Calculated properties

* TiBe16Si15As32 [I-4, #82]: r2SCANh ΔEf -0.31 eV per atom
* Ga16Sn7TcO32 [Cm, #8]: DFT (r2SCAN) ΔEf -1.77 eV per atom